1. RbVF6 (R-3m): r2SCAN+rVV10 heat of formation -3.13 eV atom⁻¹
2. TlMo6S8 (R-3): r²SCAN magnetic moment 0.00 μB per atom
3. Li2SnSiS4 (Cm): r2SCAN+rVV10 magnetic moment 0.00 μB per atom
4. La5Au6In7 (Amm2): r²SCAN average volume per atom 24.9 Å³/atom
5. CsFe2O4 (P6322): r²SCAN K0 46 GPa, shear modulus G 19 GPa, Young's modulus E 50 GPa
6. NaTl2TaS4 (I-42m): GGA-PBE heat of formation -0.84 eV atom⁻¹
7. Lu4Hf3O12 (P-1): HSE computed energy band gap 6.18 eV
8. LiCaP (P63/mmc): r²SCAN heat of formation -1.17 eV atom⁻¹
9. YbZr2O5 (Cmcm): r²SCAN magnetic moment 0.00 μB per atom
10. LuCu5S4 (P2/c): GGA-PBE ρ 6.10 g/cm³, formation energy with respect to competing phases 35 meV per atom, cohesive energy Ec 4.00 eV atom⁻¹; vs lab value: LuCu5S4 (hexagonal Cu5RTe4 type): density 5.77 g/cm³ (direct density measurement)
11. WFe3Co2Al4 (R-3m): r²SCAN average volume per atom 11.7 Å³/atom
12. KLiWO4 (lithium potassium tungstate) (P63): GGA-PBE average volume per atom 18.6 Å³/atom
13. SrDyRh2 (Fm-3m): GGA-PBE ρ 8.82 g/cm³, formation energy with respect to competing phases 180 meV per atom, density of states at the Fermi energy 0.44 per eV per atom
14. Cs2MnFeO4 (I-4): r2SCAN+U average volume per atom 18.1 Å³/atom
15. MoReB (P4/mbm): r²SCAN heat of formation -0.31 eV atom⁻¹
16. VSeS (P21/m): r²SCAN heat of formation -0.94 eV atom⁻¹